First-principles data

| compound | symmetry | case | functional | remark | net magnetic moment μ [μB per atom] |
|---|---|---|---|---|---|
| Mn3 Pt1 | Pm-3m | spins parallel | PBEsol | doubtful | 0.37 |
| Cr2AgSe4 | Fd-3m | spins up-up-down-down | AM05 | - | 0.00 |
| Co7 Ta2 | C2/m | on the lattice of Hf2Co7 | r2SCAN | - | 1.13 |
| DyRu2BP | Cmcm | - | HISS | - | 1.00 |
| Co3 Fe1 Ge1 | Cmcm | - | vdW-DF2 | - | 1.29 |
| Co2 Fe3 Pd2 | Cm | on the lattice of Mn2Fe3Co2 | PBEsol | - | 1.55 |
| Ca1 Cu1 Fe1 Ge2 | I-4m2 | +2.4% biaxial strain in the (001) plane, other dimensions held | r2SCAN | not the ground state | 0.56 |
| Co4 Cu1 Pt5 | P4/mmm | +1% biaxial strain in the (001) plane | r2SCAN | - | 1.02 |